amorphous In-Zn-O with In:Zn = 1:2, Zn atom (with a share of the trapped electrons; neighbours O at 1.99, 2.00 and 2.02 Å; nearest metal Zn at 2.48 Å; 1.78 Å from the defect) at an O vacancy (charge 0; the missing O was bonded to 4 Zn; nearest metals Zn at 1.6 Å, Zn at 1.7 Å, Zn at 1.8 Å, Zn at 2.4 Å and Zn at 3.4 Å) by r2SCAN (remark: a learned potential made the glass) => defect-induced increase in the s-electron population of the atom's sphere 0.05
W substituting for Ni at the Σ5 (210)[001] symmetric tilt grain boundary in CsCl-type NiAl, 2.73 solute atoms per nm² by PBEsol + Landauer transport (remark: the same calculation in r2SCAN missed its lab check on pure metals' clean boundaries; the solute changed the boundary's structure; may not be converged) => increase in resistance-area product over the clean boundary 0.424 fΩ m², area-specific resistance 1.21 fΩ m², average reflection probability R 55.3 %, area-normalised Landauer conductance, G/A 0.4579 ×10¹⁵ S/m²
CHCHCHCCCH* → CHCHCHCC* + CH* on the Si-terminated (10-11) surface of hexagonal MoSi$_{2}$ by rev-vdW-DF2 (remark: not checked against measurements) => reaction energy with each species adsorbed separately -0.16 eV
Ti2N (P42/mnm), (100) surface, anti-rutile-type structure, 19.7 Å slab, with a stepped cut in a cell of 3.02 × 9.87 Å, on one of the slab's two faces, for the Ti atom 0.56 Å below the outermost atom by r2SCAN (remark: r2SCAN probably overstates the clean faces' magnetism) => Bader charge 0.64 e, nearest Ti–N separation 2.023 angstrom, atomic magnetic moment 0.39 μ_B
aluminium nitride, $\mathrm{Ru_{Al}}$, charge -1, spin 1, about C3v symmetry, nucleus: N with 3 Al at 1.86 Å and 1 Ru at 2.13 Å, 2.13 Å from the atom with the most spin by HSE06 (remark: the ground state is unsure) => nitrogen-14 hyperfine interaction tensor eigenvalue closest to zero -0.96 MHz, ¹⁴N HFC principal value A$_{ii}$ (second largest in magnitude) -0.96 MHz, largest-magnitude principal value of the ¹⁴N hyperfine tensor -3.06 MHz, core-polarization contribution to the ¹⁴N isotropic hyperfine coupling constant 0.23 MHz
Ru(0001)-(2×2) with 0.25 ML of O in hcp sites, F atom (bonded to Ti; one of 2 alike) of intact adsorbed TiF4, coverage 0.99 per nm² by PBEsol ΔSCF on r2SCAN+rVV10 geometries (remark: not checked against measurements; a bond of the surface opens) => F 1s binding energy shift relative to F bonded to Ti in gas-phase TiF$_{4}$ (work function of the adsorbate-free surface added) -3.98 eV
O vacancy with added NH near the interface of amorphous HfO$_{2}$ on amorphous InGaZn$_{4}$O$_{7}$, 0.2 Å into the amorphous HfO2 from interface 1 by HSE06 (remark: one site in one model; the passivant doesn't stay bonded at the defect; the defect moves or rebonds away from this site; a nearby site is lower; a lower state of another sort isn't counted; includes a wider rearrangement of the stack; this method missed its lab check) => ε(+5/+4) − E$_{VBM}$, a-InGaZn$_{4}$O$_{7}$ 1.08 eV
gas-phase dissociative ionization e⁻ + S(NMe2)2 → S(NMe2) + NMe2⁺ (rearranged) + 2 e⁻ by ωB97M-V//ωB97X-D3(BJ) (remark: not checked against measurements) => thermodynamic threshold energy at 0 K 7.82 eV
molybdenum hemicarbide (Pbcn), $\mathrm{Be_{C}}$ by r2SCAN (remark: not checked against measurements) => solution energy of Be relative to bulk Be and diamond 1.95 eV
a-In–Ga–Zn–O with cation ratio In:Ga:Zn = 4:2:3, O atom (bonded to 3 In and 1 Zn; 3.58 Å from the defect) at an O vacancy (charge 0; the missing O was bonded to 1 In, 1 Ga and 2 Zn; nearest metals Ga at 1.5 Å, Zn at 1.7 Å, Zn at 2.1 Å, In at 2.4 Å and Zn at 3.4 Å) by LAK on r2SCAN geometries (remark: such values missed their lab check; a learned potential made the glass) => NQCC C_Q for ¹⁷O -2.06 MHz
hafnium zirconate (Pc), nearest-neighbor $\mathrm{La_{Hf}}$–$\mathrm{Ta_{Hf}}$ pair, polar orthorhombic phase, Hf and Zr in alternate (001) planes, charge +1, spin 1/2, about C1 symmetry, nucleus: Zr with 7 O at 2.01 to 2.33 Å, 2.1 Å from the atom with the most spin by PBEsol on HSE06 geometries (remark: a lower, rearranged state exists; the isotropic part lacks core polarization) => Zr-91 spin-dipolar hyperfine constant A$_{dip}$ (A∥ = A$_{iso}$ + 2A_dip) 0.70 MHz
amorphous In-Ga-Zn oxide (In:Ga:Zn = 5:1:6), O vacancy (charge +1) by HSE06 on r2SCAN geometries (remark: not checked against measurements; a learned potential made the glass; such forms are almost never the stable ones; most sites may ionize in a larger cell; some sites aren't minima in HSE06; some sites have a separate and much higher structure than the next lower charge's) => rms width of the whole ESR spectrum from In, Ga and H hyperfine splittings (mean of 20 sites) 199.8 mT, rms width of the whole ESR spectrum from In, Ga and H hyperfine splittings (smallest of 20 sites) 16.1 mT, rms width of the whole ESR spectrum from In, Ga and H hyperfine splittings (largest of 20 sites) 489.1 mT, 1σ spread among 20 sites in the standard deviation of the whole electron spin resonance pattern due to indium, gallium and hydrogen hyperfine splittings 143.6 mT
amorphous In-Ga-Zn oxide (In:Ga:Zn = 1:4:1), O atom (neighbours Ga at 1.85 Å (which has 4 O), Ga at 1.94 Å (4 O), In at 2.14 Å (5 O)), defect-free, quenched sample 6 by HSE06 ΔSCF on r2SCAN geometries (remark: not checked against measurements; a learned potential made the glass) => O 1s core-level binding energy shift relative to the O average in the defect-free film 0.79 eV
oxidation of the Si-Si bond in the silicon cluster model Si(SiH$_{3}$)(OH)$_{2}$-SiH$_{3}$ by H$_{2}$SO$_{5}$ in aqueous solution, 3 further explicit waters, etchant at 1 mol/L, its parts already together, one-step oxidation by LC-ωPBE-D3(BJ)/SMD//B3LYP-D4 (remark: this method missed its lab check; the change with temperature is unreliable) => lg(k/s⁻¹) per bond from Eyring theory at 80 °C and c(preassociated etchant) = 1 mol/L -3.9, lg(k/s⁻¹) per bond from Eyring theory at 130 °C and c(preassociated etchant) = 1 mol/L -3.0
HO$_{2}$⁻ oxidation of the Si-Si bond in SiF$_{3}$-Si(SiH$_{3}$)(GeH$_{3}$)$_{2}$, a cluster model of SiGe, in water, 3 further explicit waters, etchant at 1 mol/L, multistep oxidation by LC-ωPBE-D3(BJ)/SMD//B3LYP-D4 (remark: this method missed its lab check; the change with temperature is unreliable) => log10 of the reaction rate per bond in 1/s from the Eyring equation at 80 °C with 1 M etchant 4.2
CH$_{3}$NC(CH$_{3}$)(O)NCH$_{3}$* → Me-amd* + O* on the Co(0001) surface, Me-amd: N,N'-dimethylacetamidinate by harmonic transition-state theory on r2SCAN+rVV10//rev-vdW-DF2 (remark: the same calculation in rev-vdW-DF2 missed its lab check on barriers) => log10(k$_{f}$/s⁻¹) at 200 °C 13.0, log10(k$_{f}$/s⁻¹) at 300 °C 13.1, log10(k$_{f}$/s⁻¹) at 400 °C 13.1, log10 of the reverse rate coefficient in s⁻¹ per surface site at 300 °C, for unit coverages of the reacting species -0.8